Simulation summary

SiC in P63mc, O on C's site at the Si core of the basal 90° Shockley partial, 4H polytype, Burgers vector 1/3⟨1-100⟩, line along ⟨11-20⟩, glide plane (0001), core structure: glide set, with the double-period reconstruction, one defect per 12.3 Å of line / r2SCAN (remark: this method missed its lab check in Si) / binding energy to the dislocation (positive = attractive) for a mid-gap Fermi level, charge state 0 at the core and +2 in the bulk 1.13 eV / binding energy to the dislocation in charge state +2 (positive = attractive) 0.85 eV / binding energy to the dislocation in charge state +1 (positive = attractive) 1.26 eV / binding energy to the dislocation in charge state 0 (positive = attractive) 2.20 eV
Si in Fd-3m, interstitial Fe at the 90° Shockley partial, Burgers vector 1/6⟨112⟩, line along ⟨110⟩, glide plane (111), core structure: glide set, with the single-period reconstruction, one defect per 15.4 Å of line / HSE06 on r2SCAN geometries (remark: the same calculation in r2SCAN missed its lab check; for the charge and state that HSE06 prefers; the clean core has a lower form, which was corrected for) / binding energy to the dislocation in charge state +1 (positive = attractive) 0.26 eV / binding energy to the dislocation in charge state 0 (positive = attractive) 0.22 eV
GaAs in F-43m, Fe on Ga's site at the As core of the 30° Shockley partial, Burgers vector 1/6⟨112⟩, line along ⟨110⟩, glide plane (111), core structure: glide set, with its core atoms paired along the line, one defect per 16.0 Å of line / HSE06 on r2SCAN geometries (remark: the same calculation in r2SCAN missed its lab check in Si) / binding energy to the dislocation in charge state 0 (positive = attractive) 0.34 eV
Rh in Fm-3m, Mg on Rh's site at the 1/2⟨110⟩ edge dislocation, Burgers vector 1/2⟨110⟩, line along ⟨112⟩, glide plane (111), one defect per 9.3 Å of line / PBEsol (remark: the same calculation in r2SCAN missed its lab check in other metals) / dislocation binding energy E<sub>b</sub> (E<sub>b</sub> > 0 means attraction) 0.53 eV
cubic Ge in Fd-3m, Ge interstitial at the 30° Shockley partial dislocation, Burgers vector 1/6⟨112⟩, line along ⟨110⟩, glide plane (111), core structure: glide set, with its core atoms paired along the line, one defect per 16.1 Å of line / HSE06 on r2SCAN geometries (remark: the same calculation in r2SCAN missed its lab check in Si; an electronic state is unsure) / dislocation binding energy for a Fermi level 0.11 eV above the valence band maximum, positive if attractive 1.17 eV / dislocation binding energy for a Fermi level 0.61 eV above the valence band maximum, positive if attractive 1.63 eV
cubic Mo in Im-3m, molybdenum interstitial at an edge dislocation with Burgers vector b = 1/2⟨111⟩, Burgers vector 1/2⟨111⟩, line along ⟨112⟩, glide plane (110), one defect per 7.7 Å of line / r2SCAN on PBEsol geometries (remark: this method missed its lab check in other metals; may not be converged with the cell's size) / dislocation binding energy E<sub>b</sub> (E<sub>b</sub> > 0 means attraction) 6.67 eV
cubic W in Im-3m, substitutional P on the W site at the 1/2⟨111⟩ edge dislocation, Burgers vector 1/2⟨111⟩, line along ⟨112⟩, glide plane (110), one defect per 7.7 Å of line / RPBE on PBEsol geometries (remark: the same calculation in r2SCAN missed its lab check) / dislocation binding energy E<sub>b</sub> (E<sub>b</sub> > 0 means attraction) 1.94 eV
hexagonal GaN in P6<sub>3</sub>mc, tin on the gallium sublattice at a threading mixed dislocation with b = 1/3⟨11-23⟩, Burgers vector 1/3⟨11-23⟩, line along [0001], glide plane (1-100), lowest core structure found, one defect per 10.4 Å of line / HSE06 on r2SCAN geometries (remark: the same calculation in r2SCAN missed its lab check in Si; may not be converged with the cell's size) / binding energy to the dislocation in charge state +1 (positive = attractive) 0.90 eV
hexagonal AlN in P6<sub>3</sub>mc, indium on the aluminum sublattice at a threading mixed dislocation with b = 1/3⟨11-23⟩, Burgers vector 1/3⟨11-23⟩, line along [0001], glide plane (1-100), lowest core structure found, one defect per 10.0 Å of line / HSE06 on r2SCAN geometries (remark: the same calculation in r2SCAN missed its lab check in Si; may not be converged with the cell's size) / binding energy to the dislocation in charge state 0 (positive = attractive) 1.47 eV
cubic Ir in Fm-3m, substitutional Fe on the Ir site at the 1/2⟨110⟩ edge dislocation, Burgers vector 1/2⟨110⟩, line along ⟨112⟩, glide plane (111), one defect per 9.4 Å of line / r2SCAN on PBEsol geometries (remark: this method missed its lab check in other metals) / dislocation binding energy E<sub>b</sub> (E<sub>b</sub> > 0 means attraction) 0.44 eV